Simulation summary

| formula | space group | theory | remark | result |
|---|---|---|---|---|
| ZnIn2TeSe3 | No. 1 | r²SCAN+SOC | - | intrinsic carrier conc. (T = 600 K) 1.5e+14 per cm³; intrinsic carrier conc. (T = 900 K) 1.5e+16 per cm³ |
| ordered CuInTe1.5S0.5 | No. 5 | HSE06+SOC | - | intrinsic carrier conc. (T = 600 K) 2.7e+15 per cm³; intrinsic carrier conc. (T = 900 K) 9.4e+16 per cm³ |
| Bi8Se9 | R-3m | r²SCAN+SOC | The undoped crystal's own electrons and holes change the coefficient by 10 μV/K or more up to 10²⁰ per cm³ at 300 K, up to 10²⁰ at 600 K and up to 10²⁰ at 900 K, and the second set's often at heavier doping and lower temperature too. Those values, of which some even have their sign reversed, hang on the overlap, and on giving electrons and holes the same relaxation time. r2SCAN can close a real gap. HSE06 gives these bands no gap | intrinsic carrier conc. (T = 300 K) 8e+19 per cm³; intrinsic carrier conc. (T = 600 K) 1.2e+20 per cm³; intrinsic carrier conc. (T = 900 K) 1.6e+20 per cm³ |
| Cu2HgSnSe2S2 | No. 42 | r²SCAN+SOC | The undoped crystal's own electrons and holes change the coefficient by 10 μV/K or more up to 10¹⁹ per cm³ at 300 K, up to 10²⁰ at 600 K and up to 10²⁰ at 900 K, and the second set's often at heavier doping and lower temperature too. Those values, of which some even have their sign reversed, hang on the gap, and on giving electrons and holes the same relaxation time. r2SCAN usually makes a gap too narrow. HSE06 gives these bands a gap of 0.54 eV | intrinsic carrier conc. (T = 300 K) 1.6e+18 per cm³; intrinsic carrier conc. (T = 600 K) 9e+18 per cm³; intrinsic carrier conc. (T = 900 K) 2.5e+19 per cm³ |
| Ba2AuAs | No. 225 | HSE06+SOC | - | intrinsic carrier conc. (T = 600 K) 2.2e+16 per cm³; intrinsic carrier conc. (T = 900 K) 7e+17 per cm³ |
| BaCaMgTe3 | No. 63 | r²SCAN+SOC | - | intrinsic carrier conc. (T = 900 K) 1.9e+15 per cm³ |
| ordered Hg0.5Cd0.5Te | No. 8 | r²SCAN+SOC | The undoped crystal's own electrons and holes change the coefficient by 10 μV/K or more up to 10¹⁸ per cm³ at 300 K, up to 10¹⁹ at 600 K and up to 10¹⁹ at 900 K, and the second set's often at heavier doping and lower temperature too. Those values, of which some even have their sign reversed, hang on the gap, and on giving electrons and holes the same relaxation time. r2SCAN usually makes a gap too narrow. HSE06 gives these bands a gap of 0.46 eV | intrinsic carrier conc. (T = 300 K) 1.3e+17 per cm³; intrinsic carrier conc. (T = 600 K) 1.1e+18 per cm³; intrinsic carrier conc. (T = 900 K) 3.5e+18 per cm³ |
| Cs2YbCl4 | No. 139 | r²SCAN+SOC | The undoped crystal's own electrons and holes change the coefficient by 10 μV/K or more up to 10¹⁹ per cm³ at 300 K, up to 10²¹ at 600 K and up to 10²¹ at 900 K, and the second set's often at heavier doping and lower temperature too. Those values, of which some even have their sign reversed, hang on the gap, and on giving electrons and holes the same relaxation time. r2SCAN usually makes a gap too narrow. HSE06 gives these bands a gap of 2.19 eV; The holes are so heavy that they may hop rather than move in bands, which the calculation assumes | intrinsic carrier conc. (T = 300 K) 3.5e+17 per cm³; intrinsic carrier conc. (T = 600 K) 1.8e+19 per cm³; intrinsic carrier conc. (T = 900 K) 7.4e+19 per cm³ |
| Ba4RhSbO8 | No. 65 | HSE06+SOC | - | intrinsic carrier conc. (T = 900 K) 3.7e+15 per cm³ |
| K2PtTe2 | No. 71 | r²SCAN+SOC | The undoped crystal's own electrons and holes change the coefficient by 10 μV/K or more up to 10¹⁹ per cm³ at 900 K, and the second set's often at heavier doping and lower temperature too. Those values, of which some even have their sign reversed, hang on the gap, and on giving electrons and holes the same relaxation time. r2SCAN usually makes a gap too narrow. HSE06 gives these bands a gap of 1.39 eV | intrinsic carrier conc. (T = 600 K) 2.2e+16 per cm³; intrinsic carrier conc. (T = 900 K) 9.8e+17 per cm³ |
| Cu2ZnSnTe2Se2 | C2 | r²SCAN+SOC | The undoped crystal's own electrons and holes change the coefficient by 10 μV/K or more up to 10¹⁹ per cm³ at 300 K, up to 10²⁰ at 600 K and up to 10²⁰ at 900 K, and the second set's often at heavier doping and lower temperature too. Those values, of which some even have their sign reversed, hang on the gap, and on giving electrons and holes the same relaxation time. r2SCAN usually makes a gap too narrow. HSE06 gives these bands a gap of 0.50 eV | intrinsic carrier conc. (T = 300 K) 3.7e+18 per cm³; intrinsic carrier conc. (T = 600 K) 1.8e+19 per cm³; intrinsic carrier conc. (T = 900 K) 4.6e+19 per cm³ |
| SnTe2S6 | No. 12 | r²SCAN+SOC | The undoped crystal's own electrons and holes change the coefficient by 10 μV/K or more up to 10¹⁸ per cm³ at 600 K and up to 10¹⁹ at 900 K, and the second set's often at heavier doping and lower temperature too. Those values hang on the gap, and on giving electrons and holes the same relaxation time. r2SCAN usually makes a gap too narrow. HSE06 gives these bands a gap of 1.13 eV | intrinsic carrier conc. (T = 600 K) 4.3e+16 per cm³; intrinsic carrier conc. (T = 900 K) 1.3e+18 per cm³ |
| ZrOsSi | No. 62 | HSE06+SOC | - | intrinsic carrier conc. (T = 300 K) 9.1e+18 per cm³; intrinsic carrier conc. (T = 600 K) 4.3e+19 per cm³; intrinsic carrier conc. (T = 900 K) 1.4e+20 per cm³ |
| ordered CdTe0.5S0.5 | No. 160 | r²SCAN+SOC | The undoped crystal's own electrons and holes change the coefficient by 10 μV/K or more up to 10¹⁹ per cm³ at 600 K and up to 10¹⁹ at 900 K, and the second set's often at heavier doping and lower temperature too. Those values, of which some even have their sign reversed, hang on the gap, and on giving electrons and holes the same relaxation time. r2SCAN usually makes a gap too narrow. HSE06 gives these bands a gap of 0.59 eV | intrinsic carrier conc. (T = 300 K) 4.1e+16 per cm³; intrinsic carrier conc. (T = 600 K) 1.1e+18 per cm³; intrinsic carrier conc. (T = 900 K) 4.7e+18 per cm³ |
| Ge | - | HSE06+SOC | - | intrinsic carrier conc. (T = 600 K) 3.2e+16 per cm³; intrinsic carrier conc. (T = 900 K) 6.2e+17 per cm³ |
| AlSiS | No. 166 | HSE06+SOC | - | intrinsic carrier conc. (T = 900 K) 1.5e+16 per cm³ |
| CuCd2GaTe4 | No. 121 | HSE06+SOC | - | intrinsic carrier conc. (T = 600 K) 2.4e+14 per cm³; intrinsic carrier conc. (T = 900 K) 2e+16 per cm³ |
| HgZnS2 | I-42d | HSE06+SOC | - | intrinsic carrier conc. (T = 900 K) 1.3e+15 per cm³ |
| Zn2OSe | I-42d | r²SCAN+SOC | The undoped crystal's own electrons and holes change the coefficient by 10 μV/K or more up to 10¹⁸ per cm³ at 900 K, and the second set's often at heavier doping and lower temperature too. Those values hang on the gap, and on giving electrons and holes the same relaxation time. r2SCAN usually makes a gap too narrow. HSE06 gives these bands a gap of 1.80 eV | intrinsic carrier conc. (T = 900 K) 6.4e+16 per cm³ |
| BaYAgTeSe2 | No. 63 | HSE06+SOC | - | intrinsic carrier conc. (T = 900 K) 5e+15 per cm³ |
| RuBr3 | No. 59 | r²SCAN+SOC | The undoped crystal's own electrons and holes change the coefficient by 10 μV/K or more up to 10²⁰ per cm³ at 300 K, up to 10²¹ at 600 K and up to 10²¹ at 900 K, and the second set's often at heavier doping and lower temperature too. Those values, of which some even have their sign reversed, hang on the gap, and on giving electrons and holes the same relaxation time. r2SCAN usually makes a gap too narrow. HSE06 gives these bands a gap of 1.11 eV; The holes are so heavy that they may hop rather than move in bands, which the calculation assumes | intrinsic carrier conc. (T = 300 K) 1.9e+19 per cm³; intrinsic carrier conc. (T = 600 K) 1.9e+20 per cm³; intrinsic carrier conc. (T = 900 K) 4.8e+20 per cm³ |
| In4Se3 | No. 58 | r²SCAN+SOC | The undoped crystal's own electrons and holes change the coefficient by 10 μV/K or more up to 10¹⁸ per cm³ at 600 K and up to 10¹⁹ at 900 K, and the second set's often at heavier doping and lower temperature too. Those values, of which some even have their sign reversed, hang on the gap, and on giving electrons and holes the same relaxation time. r2SCAN usually makes a gap too narrow. HSE06 gives these bands a gap of 0.59 eV | intrinsic carrier conc. (T = 300 K) 1.4e+15 per cm³; intrinsic carrier conc. (T = 600 K) 2.3e+17 per cm³; intrinsic carrier conc. (T = 900 K) 1.9e+18 per cm³ |
| La2AgP2O | No. 12 | HSE06+SOC | - | intrinsic carrier conc. (T = 300 K) 3.4e+14 per cm³; intrinsic carrier conc. (T = 600 K) 2.4e+17 per cm³; intrinsic carrier conc. (T = 900 K) 2.9e+18 per cm³ |
| ZrAl8C7 | No. 166 | HSE06+SOC | - | intrinsic carrier conc. (T = 300 K) 2.2e+17 per cm³; intrinsic carrier conc. (T = 600 K) 1.1e+19 per cm³; intrinsic carrier conc. (T = 900 K) 4.6e+19 per cm³ |